First-principles data

crystal & case & functional & remark & N 1s core ionization energy (relative to the vacuum level of the surface with no adsorbate, calibrated using one experimental peak) [eV] & nitrogen 1s core-electron binding energy shift (ΔCEBE) from the same level in the substrate [eV] \\
\hline
β-Si3N4(0001) (6.0 NH2/nm², 6.0 NH/nm²) & surface N atom (bonded to 2 H and Si, and to Hf of the adsorbate; donating an H bond to N; level with the adsorbate-free surface's top heavy atom; one of 3 alike) beside the adsorbed product of the step N-H* + HfCl4 → N-HfCl3* + HCl, coverage = 0.67/nm2 & PBEsol ΔSCF on r2SCAN+rVV10 geometries & its lab check passed, but had no case like this; the product may have lower forms & 402.23 & 1.68 \\